Calculated properties

Crystal  Space group  Case  Functional  Remark  Result  observed
Cd₃MgSe₄  P4̄3m  P atom occupying a Se lattice site, sublattice concentration 1/16  r²SCAN+D4  -  calculated widest gap near the Fermi level 1.502 eV; calculated gap between filled and empty levels 0.000 eV  -
CoSb₂O₃Br₂  P1̄  2D sheet, 2 layers thick  LDA+U  not the ground state  largest spin moment on one atom 2.574 μB  -
Ga₃InP₂As₂  P4̄m2  Ge atom occupying a P lattice site, sublattice concentration 1/8  HSE06 hybrid DFT  -  calculated widest gap near the Fermi level 1.157 eV; calculated gap between filled and empty levels 0.000 eV  -
BiK₃O₄  P1̄  (110)-oriented surface, 7.6-Å-thick slab  DFT-LDA  -  ionization potential 4.45 eV  -
Fe₈Ta₃Mg  P3m1  neutral vacancy on the Ta sublattice (next to 12 Fe and 4 Ta), 36-atom host supercell  GGA-PBEsol  -  density of states within about 0.4 eV of the Fermi level 1.099 states/eV per atom; spin polarisation near the Fermi level -1.36 %; largest spin moment on one atom 1.459 μB  -
Zr₆B₂CS₃  P1̄  neutral H interstitial, 36-atom host supercell  GGA-PBEsol  -  density of states within about 0.4 eV of the Fermi level 0.329 states/eV per atom  -
CrCuSrAs₂  I4̄m2  (100)-oriented surface, 6.0-Å-thick slab  WC  -  net magnetic moment 0.56 μB per atom  -
Be2CuGaS4  I-42m  -  GGA-PBEsol  -  static dielectric constant 9.0  -
AuMn₂N  R3̄m  (112̄0)-oriented surface, 7.2-Å-thick slab  PET-OMat-S (machine-learned potential)  -  surface energy 1.43 J/m²  -
CuCoRu  P3̄m1  -  PBEsol+DMFT  -  largest lasting moment of a d shell in the paramagnet 0.589 μB; largest instantaneous moment of a d shell 1.608 μB; mass enhancement of the quasiparticles 1.622  -
Zn₂BaO₃  Immm  -  r²SCAN+D3(BJ)  -  formation energy -2.07 eV per atom  -
Tl₂MgCl₄  C2/m  (100)-oriented surface, 11.6-Å-thick slab  MS0  -  calculated band gap 3.67 eV  -
L12 Co₃Ta  -  Ga atom occupying a Ta lattice site, sublattice concentration 1/8  r2SCAN meta-GGA  -  substitution energy 1.10 eV  -
CrRu2  C2/m  (100) surface, 13.9 Å film  v2-sregTM  -  density of states within about 0.2 eV of the Fermi level 1.112 states/eV per atom  -
TeSe₂  C2/m  2D sheet, 4 layers thick  rVV10  -  hole mass (harmonic mean over directions) 0.160 m_e  -
In₆Se₅S  P3m1  Zn atom occupying an In lattice site (site 2 of 6), sublattice concentration 1/18  DD-RSH-CAM  doubtful  net spin moment of the cell 1 μB  -
OsHBrCl₅  Cm  -  DFT-LDA  -  largest spin moment on one atom 0.000 μB  -
OsCs₂Cl₅Br  I4mm  (100)-oriented surface, 14.6-Å-thick slab  SevenNet-l3i5 (machine-learned potential)  -  surface energy 0.06 J/m²  -
MoZrBa₂O₆  I4/mmm  neutral vacancy on the Ba sublattice, 30-atom host supercell  HISS  -  net spin moment of the cell 4 μB; largest spin moment on one atom 1.260 μB  -
HgCd₂MgTe₄  Pm  neutral vacancy on the Te sublattice (next to 1 Cd, 1 Hg and 2 Mg), 32-atom host supercell  sX-LDA  -  calculated widest gap near the Fermi level 1.347 eV; calculated gap between filled and empty levels 1.347 eV  -
Sn₄AuSb₂  C2/m  (100)-oriented surface, 11.9-Å-thick slab  r2SCAN meta-GGA  -  mean distance to the nearest neighbour 2.776 Å; distance between the film's outermost nuclei 10.34 Å; shortest distance between two atoms 2.729 Å  -
Ir₄Mn  I4/m  (001)-oriented surface, 5.7-Å-thick slab  HSE06 hybrid DFT  not the ground state  work function 5.17 eV  -
SnY₂C  R3̄m  -  PET-OMat-S (machine-learned potential)  -  bulk modulus 73 GPa  -
CuNiPd₆  C2/m  neutral Pd-on-Cu antisite, 32-atom cell, μi = μi(pure element)  HSE06 hybrid DFT  doubtful: it includes the strain energy of another functional's geometry  formation energy 0.25 eV  -
Tl₂Pd  I4/mcm  (101)-oriented surface, 8.7-Å-thick slab  SG4  -  calculated band gap 0.00 eV  bulk Tl2Pd (C16, I4/mcm): band gap = 0 eV (a metal, no gap)
PtPdGe  P3m1  (112̄0)-oriented surface, 4.1-Å-thick slab  v2-sregTM  -  calculated band gap 0.00 eV  -
Bi2SiO5  Cmc21  Sb substituting for Bi, 1 in 8  GGA-PBEsol  -  calculated widest gap near the Fermi level 2.568 eV; calculated gap between filled and empty levels 2.568 eV  -
CuPd₁₄Pt  Amm2  neutral Pt-on-Pd antisite (site 1 of 7), 48-atom cell, μi = μi(pure element)  MACE-MPA-0 (machine-learned potential)  -  formation energy -0.11 eV  -
Ni₂ScB  P3₂12  Ag atom occupying a Ni lattice site, sublattice concentration 1/18  HSE06 hybrid DFT  -  calculated gap between filled and empty levels 0.000 eV  -
half-Heusler BiNiZr  -  Pt atom occupying a Ni lattice site, sublattice concentration 1/8  r2SCAN meta-GGA  -  lattice constant a 6.282 Å; mean distance from the doped site to its 8 nearest neighbours 2.806 Å; change in volume per atom 2.056 %  -
BiAu  Fm3̄m  -  HSE06 hybrid DFT  -  density of states within about 0.2 eV of the Fermi level 0.433 states/eV per atom; mean Fermi velocity 14.39 10⁵ m/s  -
In2Ge2O7  Fd-3m  -  AM05  -  calculated widest gap near the Fermi level 1.457 eV; calculated gap between filled and empty levels 1.457 eV  In2Ge2O7 (C2/m): band gap = 4.43 eV